{"formula": "Ti2Al3Ru3", "sg": "R-3m", "xc": "BEEF-vdW", "mean density of states in a window of roughly ±0.4 eV centred on E_F [states/eV per atom]": 0.839}
{"formula": "ScNi2B2C", "sg": "I4/mmm", "xc": "optB86b-vdW", "mean density of states in a window of roughly ±0.4 eV centred on E_F [states/eV per atom]": 0.453}
{"formula": "V3Te2Se2", "sg": "C2/m", "case": "magnetic ordering: ferromagnetic", "xc": "TM", "mean density of states in a window of roughly ±0.4 eV centred on E_F [states/eV per atom]": 0.525, "degree of spin polarisation around E_F [%]": 10.08, "maximum local spin moment [μ_B]": 1.683}
{"formula": "Pd2Au5AgHg", "sg": "P-1", "case": "P-1 configuration, 0% heteroatomic pairs", "xc": "r²SCAN-L", "mean density of states in a window of roughly ±0.4 eV centred on E_F [states/eV per atom]": 0.326}
{"formula": "LuAg7O12", "sg": "Im-3", "xc": "WC", "mean density of states in a window of roughly ±0.4 eV centred on E_F [states/eV per atom]": 0.376}
{"formula": "SbGaNAs", "sg": "Pmm2", "xc": "SCAN+rVV10", "remark": "doubtful", "mean density of states in a window of roughly ±0.4 eV centred on E_F [states/eV per atom]": 0.289}
{"formula": "Si5C", "sg": "P2/m", "xc": "GGA-PBEsol", "mean density of states in a window of roughly ±0.4 eV centred on E_F [states/eV per atom]": 0.138}
{"formula": "La2CuO4", "sg": "Cmce", "case": "shear strain of +2.25% between the [001] and [100] directions", "xc": "mBEEF", "mean density of states in a window of roughly ±0.4 eV centred on E_F [states/eV per atom]": 0.143}